- amorphous InGaZnO4 (cooled at 270 K/ps), O atom (neighbours Ga at 1.88 Å (which has 4 O), Zn at 2.11 Å (5 O), In at 2.19 Å (5 O), In at 2.19 Å (4 O); 4.16 Å from the defect) at an O vacancy holding one H (charge 0; as H on metal; the missing O was bonded to 2 In and 1 Zn; nearest metals In at 2.0 Å, Zn at 2.1 Å, In at 2.6 Å, Ga at 3.2 Å and Ga at 3.3 Å): HSE06 on r²SCAN geometries (remark: not checked against measurements; a learned potential made the glass; it may ionize in a larger cell; this form is never the stable one in HSE06) isotropic hyperfine interaction constant of the ¹⁷O nucleus -97.0 MHz, ¹⁷O hyperfine coupling A_xx (smallest-magnitude principal value) -87.0 MHz, intermediate-magnitude principal value of the ¹⁷O hyperfine tensor -87.0 MHz, ¹⁷O hyperfine coupling A_zz (largest-magnitude principal value) -116 MHz